Crystal & Symmetry & System & Method & Result \\
\hline
Mo3C2 & Fddd & - & r2SCAN & bulk modulus 273 GPa \\
Cs$_6$SCl & #12 & - & vdW-DF3-opt2 & volume 69 Å³/atom \\
manganese distannide (MnSn$_2$) & #140 & - & r2SCAN & density 7.68 g/cm³; cohesive energy 3.23 eV/atom; states at Fermi level 0.36 per eV per atom \\
ZnTi$_3$N & #221 & - & r2SCAN & shear modulus 100 GPa; Young's modulus 251 GPa \\
CoBe8Ga & R-3m & - & r2SCAN & bulk modulus 118 GPa \\
CrPdLiO$_4$ & #10 & - & r2SCAN+U & bulk modulus 90 GPa \\
GaAgTeS & #33 & temperature: 300 & Boltzmann equation in PET-MAD, on a structure that the potential relaxed and DFT didn't & share of the lattice thermal conductivity that is tunnelling between modes at 300 K by the Boltzmann equation in a learned potential 11.67 %; share of the heat-carrying phonons' scattering that is by four-phonon collisions at 300 K by the Boltzmann equation in a learned potential 19.1 %; free path beyond which half of the heat is carried at 300 K by the Boltzmann equation in a learned potential 53.9 nm; lattice thermal conductivity along a at 300 K by the Boltzmann equation in a learned potential 0.84 W/(m K); lattice thermal conductivity along b at 300 K by the Boltzmann equation in a learned potential 0.72 W/(m K); lattice thermal conductivity along c at 300 K by the Boltzmann equation in a learned potential 1.02 W/(m K) \\
HfLa$_2$O$_2$N$_2$ & #55 & - & HSE06 & calculated band gap 1.6 eV \\
La2Si7C5N4F2 & Cmc21 & - & r2SCAN & volume 12 Å³/atom \\
AlTiLiB$_6$ & #183 & - & r2SCAN & density 3.12 g/cm³; energy above competing phases 68 meV/atom; cohesive energy 5.67 eV/atom; states at Fermi level 0.17 per eV per atom \\
PtNiS$_2$ & #84 & (100)-oriented surface, ISPIN = 1 & r2SCAN & surface energy 1.0 J/m2 \\
ScPt2Sn & Fm-3m & - & r2SCAN & energy of formation -0.9 eV/atom \\